First-principles data

Au at the Σ11 (113)[1-10] symmetric tilt grain boundary in fcc Cu, substituting for Cu 1.2 Å from the boundary plane, one solute atom per 0.85 nm² | r2SCAN meta-GGA (remark: this method missed its lab check) | segregation energy from a substitutional site in bulk Cu (negative if bound) -0.12 eV
platinum at the coincidence-lattice interface of copper (111) with the nitrogen-terminated (0001) face of WC-type TaN, solute coverage 1 atom per 0.66 nm², 4:3 coincidence cell, 30° rotation, TaN strained -0.6% and -0.6% | RPBE (remark: not checked against measurements; an idealized interface, with no sites tried inside the TaN) | segregation energy from a substitutional site in bulk Cu (negative if bound) (most stable site) -0.04 eV
Zr at the Cu(001)/TiN(001) coincidence interface, solute coverage 1 atom per 0.83 nm², 13:9 coincidence cell, 33.7° rotation, TiN strained 1.5% and 1.5% | DFT (PBEsol) (remark: not checked against measurements; an idealized interface, with no sites tried inside the TiN) | segregation energy from a substitutional site in bulk Cu (negative if bound) (most stable site) -1.42 eV
Rh segregated to the coincidence interface between Cu(111) and Ru(0001), substitution on the most open Cu site at one solute atom per 0.72 nm², 13:12 surface-cell supercell, twisted 16.1°, Ru strained by -2.7% and -2.7% | r2SCAN meta-GGA (remark: not checked against measurements; an idealized interface, with no sites tried inside the Ru) | segregation energy from a substitutional site in bulk Cu (negative if bound) -0.02 eV